Computed values

CaZnSi (P63/mmc) by DFT-r2SCAN => mass per unit volume 3.51 g cm⁻³, E$_{compound}$ − E$_{competing}$ phases -55 meV per atom, atomization energy per atom 3.27 eV atom⁻¹, total DOS at the Fermi energy 0.14 per eV per atom
Mg4Te3Se (Pmn21) by r²SCAN+rVV10 => mass per unit volume 3.69 g cm⁻³, E$_{compound}$ − E$_{competing}$ phases 11 meV per atom, atomization energy per atom 3.31 eV atom⁻¹
yttrium manganese oxide (Y$_{2}$Mn$_{2}$O$_{7}$) (Fd-3m, No. 227) by r²SCAN, with HSE06's ε∞ => low-frequency dielectric constant 20.6
strontium tantalum oxide (Sr$_{3}$Ta$_{4}$O$_{12}$) (Im-3, No. 204) by r²SCAN+rVV10 => average surface energy of the equilibrium crystal shape 1.49 J/m2, flatness of the equilibrium crystal shape 1, particle elongation (Gibbs–Wulff construction) 1, sphericity of the equilibrium crystal shape 0.95, 5 nm particle formation energy -3.117 eV atom⁻¹